Simulation summary

HSE06 on r2SCAN geometries predicts that an O atom (bonded to 2 In and 1 Ga; 3.39 Å from the defect) at interstitial H (charge -1; as a hydroxyl; nearest metals Ga at 2.3 Å, Ga at 2.6 Å, In at 2.9 Å, Ga at 2.9 Å and Zn at 3.0 Å) in a-InGaZnO4 cooled at a rate of 270 × 10¹² K/s (remark: such values missed their lab check; a learned potential made the glass; metals trap two of the electrons, and in HSE06 such forms are almost never as stable as charge +1; includes a lasting rearrangement of the glass) has a ¹⁷O quadrupolar coupling constant C_Q of 6.02 MHz.